With hybrid DFT (HSE06), we obtain for LaY5C3Se3 in Cm an alloy formation enthalpy from the R-3m parent compounds Y2CSe and La2CSe of 18.31 meV per atom.